- LiO$_4$VZn in #4: DFT (r2SCAN) density 3.52 g/cm³, energy above competing phases 50 meV/atom, cohesive energy 5.00 eV/atom [experimental value: LiO4VZn (spinel, Fd-3m): density = 4.34 g/cm³ (high-pressure spinel form, X-ray density)]
- Br$_2$HfO in #71: r2SCAN+rVV10 density 6.01 g/cm³, energy above competing phases 169 meV/atom, cohesive energy 5.39 eV/atom
- CrIS$_4$Sb$_2$ in #12: r2SCAN+rVV10 density 4.69 g/cm³, energy above competing phases 51 meV/atom, cohesive energy 3.42 eV/atom
- ZnC8N6 in Pmna: r2SCAN+rVV10 density 2.00 g/cm³, energy above competing phases 439 meV/atom, cohesive energy 5.76 eV/atom
- NaSi2P3 in Cmc21: r2SCAN+rVV10 density 2.31 g/cm³, cohesive energy 3.84 eV/atom
- SeSn in #11: vdW-DF-cx density 6.32 g/cm³, energy above competing phases -86 meV/atom [experimental value: SeSn (orthorhombic distorted rock salt, Pnma): density = 6.18 g/cm³ (300 K)]
- UB2C in R-3m: DFT (r2SCAN) density 9.98 g/cm³, energy above competing phases 1 meV/atom, cohesive energy 6.86 eV/atom, states at Fermi level 0.27 per eV per atom
- WC-type CTa in #187: DFT (r2SCAN) density 13.86 g/cm³, energy above competing phases 428 meV/atom, cohesive energy 8.05 eV/atom, states at Fermi level 0.38 per eV per atom [experimental value: CTa (NaCl-type, Fm-3m): cohesive energy = 8.485 eV per atom; CTa (fcc, Fm-3m): density = 14.5 g/cm³]
- HRu$_2$ in #162: DFT (r2SCAN) density 11.56 g/cm³, energy above competing phases 109 meV/atom, cohesive energy 4.87 eV/atom, states at Fermi level 0.63 per eV per atom
- Bi$_3$LaS$_6$ in #14: r2SCAN+rVV10 density 6.38 g/cm³, energy above competing phases 13 meV/atom, cohesive energy 4.00 eV/atom
- CaSe$_2$Tl$_2$ in #166: r2SCAN+rVV10 density 6.80 g/cm³, energy above competing phases 19 meV/atom, cohesive energy 3.63 eV/atom
- H$_7$RbRh$_2$ in #65: r2SCAN+rVV10 density 5.44 g/cm³, energy above competing phases 40 meV/atom, cohesive energy 3.02 eV/atom, states at Fermi level 0.15 per eV per atom
- In$_2$NaPd in #123: DFT (r2SCAN) density 6.79 g/cm³, energy above competing phases 60 meV/atom, cohesive energy 2.87 eV/atom, states at Fermi level 0.36 per eV per atom
- OsPSc in #62: DFT (r2SCAN) density 9.74 g/cm³, energy above competing phases 66 meV/atom, cohesive energy 6.24 eV/atom, states at Fermi level 0.26 per eV per atom
- NaSi2BO6 in P43212: DFT (r2SCAN) density 2.60 g/cm³, energy above competing phases 28 meV/atom, cohesive energy 6.15 eV/atom
- HgCl2 in Pnma: optB86b-vdW density 5.53 g/cm³, energy above competing phases -88 meV/atom [experimental value: density = 5.6 g/cm³ (orthorhombic, 298 K)]